DFT results

With TASK, we obtain for Ga on Al's site near the interface of Al2O3 on cation-terminated In0.5Ga0.5As(001) (6.0 Å into the amorphous Al2O3 from interface 2, the lower cation-terminated (001) face of In0.5Ga0.5As against Al2O3, at a site bonded to 5 O) (remark: one site in one model; shallow levels aren't counted) a stable charge from the valence band maximum to the conduction band minimum of In0.5Ga0.5As of 0.00 e.